compound  symmetry  system  theory  remark  theoretical band-gap energy [eV]
tetragonal WTi  P4₂/mmc, tetragonal  -  DFT-r2SCAN  -  0.00
orthorhombic In₂B₄N₃As₃  Amm2, orthorhombic  -  TASK  doubtful: the gap is so narrow that the bands may be crossed or inverted  0.14
tetragonal CaK₂Br₄  I4/mmm, tetragonal  -  DFT-r2SCAN  -  4.67
PtSnSe3  C2/m  +5.4% shear strain between [100] and [010]  rev-vdW-DF2  -  0.50